DFT results

formula  symmetry  system  functional  remark  result
HfZr3Mo2Si4  Immm, no. 71  -  r2SCAN meta-GGA  -  N(E) within ~0.4 eV of E_F 0.358 states/eV per atom; total energy with respect to the Amm2-ordered phase 0.202 meV atom⁻¹
CuSn2Zn3O6  P4mm, no. 99  -  r²SCAN+rVV10  -  N(E) within ~0.4 eV of E_F 0.092 states/eV per atom; spin polarization near the Fermi level -13.68 %; largest single-site spin moment (m_max) 0.161 Bohr magnetons
Hf2MnNi3  R-3m, no. 166  ferromagnetic alignment  DFT-LDA  -  N(E) within ~0.4 eV of E_F 0.981 states/eV per atom; spin polarization near the Fermi level -19.62 %; largest single-site spin moment (m_max) 1.726 Bohr magnetons
ordered Ti5Ta0.5Nb0.5  C2/m, no. 12  biaxial ε_∥ = +3.6%, (001) plane  DFT (PBEsol)  -  N(E) within ~0.4 eV of E_F 1.654 states/eV per atom; strain energy E_s 6.543 meV atom⁻¹; average in-plane normal stress (+ tensile, − compressive) 1.762 GPa
RuFe2AlC  P4/mmm, no. 123  120° spin-spiral state  DFT-LDA  -  N(E) within ~0.4 eV of E_F 0.932 states/eV per atom; largest single-site spin moment (m_max) 0.830 Bohr magnetons
Ag3Au5Al6  Amm2, no. 38  external pressure of 7.5 GPa  MVS  doubtful  N(E) within ~0.4 eV of E_F 0.177 states/eV per atom
Hf3PtS4Te4  R3m  on the lattice of Re3PtS4Te4  HSE06 hybrid DFT  -  N(E) within ~0.4 eV of E_F 0.107 states/eV per atom
TaGa2O4  Imma, no. 74  -  BEEF-vdW  -  N(E) within ~0.4 eV of E_F 0.197 states/eV per atom
Nb3TiO8  Pmmm  -  DFT-LDA  -  N(E) within ~0.4 eV of E_F 0.510 states/eV per atom
HfZr4Se5Te5  P3m1, no. 156  +3% uniaxial strain parallel to [1-100]  DFT-LDA  -  N(E) within ~0.4 eV of E_F 0.274 states/eV per atom
Nb2CrMn3Ru6  C2/m  -  DFT (PBEsol)  -  N(E) within ~0.4 eV of E_F 0.849 states/eV per atom; spin polarization near the Fermi level 51.97 %; largest single-site spin moment (m_max) 3.205 Bohr magnetons
TiMo2Co  Imm2, no. 44  90° spin-spiral state  DFT-LDA  -  N(E) within ~0.4 eV of E_F 1.082 states/eV per atom; largest single-site spin moment (m_max) 0.859 Bohr magnetons; energy relative to the state initialized with parallel spins -2.596 meV per Co atom
CaY2Au2AgIn3  Amm2  -  DFT-LDA  -  N(E) within ~0.4 eV of E_F 0.474 states/eV per atom
Ru2Cu7Al3  I-4m2  +2% biaxial strain in the (001) plane  BEEF-vdW  -  N(E) within ~0.4 eV of E_F 0.446 states/eV per atom; spin polarization near the Fermi level -3.93 %; largest single-site spin moment (m_max) 0.261 Bohr magnetons
Ru6Ag6CuNi3  Fmm2, no. 42  -  DFT-LDA  -  N(E) within ~0.4 eV of E_F 1.053 states/eV per atom
Sn3Zn3SeTe5  P2/m  on the lattice of Pb3Zn3SeTe5  DFT (PBEsol)  -  N(E) within ~0.4 eV of E_F 0.284 states/eV per atom